Calculations on TiN/13 ML AlN/GaN at +0% strain with In in channel monolayer 5 with LDA (remark: planes in order from the GaN) yield a ns of 30.5 10¹²/cm², an averaged barrier height φ_avg of 1.92 eV, a minimum intralayer buckling δ_min of the nitride planes of 0.54 angstrom, a depth of the 2DEG in the channel of 9.26 angstrom and an energy splitting between quantized subbands of 0.817 eV.